Task: estimate the r²SCAN result for the Ti-Cl complex formed by replacing two Mo atoms with one Ti and one Cl in Mo (Im-3m) (supercell size: 108 sites) (remark: not checked against measurements; only an order of magnitude, with no vibrational entropy).
Answer: equilibrium log₁₀[c_pair/(c_1 c_2)] in dilute solution at 100 °C (c_1 and c_2 for unpaired atoms, all concentrations per host atom) 3.3 and equilibrium log₁₀[c_pair/(c_1 c_2)] in dilute solution at 400 °C (c_1 and c_2 for unpaired atoms, all concentrations per host atom) 2.1